Simulation summary

We ran rev-vdW-DF2 on a bilayer of PtSSe (Se-Pt-S from the bottom) on H-MoTe2 sliding from AbA BcA to AbA CaB stacking (sites lettered from the bottom, anions in capitals, strained to a common lattice) (remark: not checked against measurements; sensitive to the choice of valence shells) and found that its interlayer binding energy (in AbA BcA stacking) is 21.23 meV/Å², its sliding barrier (out of AbA BcA stacking) is 23.68 meV per unit cell, its sliding barrier per area (out of AbA BcA stacking) is 2.142 meV/Å², its sliding energy barrier from AbA CaB stacking is 20.68 meV per unit cell and its peak interlayer shear stress (out of AbA BcA stacking) is 528 MPa.
When 5-layer WS2 in AbA CaC BcB CbC BcB stacking (sites lettered from the bottom, anions in capitals) is calculated with optB86b-vdW (remark: not checked against measurements; this method probably binds layers somewhat too strongly), the interlayer binding energy per interface is 25.25 meV/Å².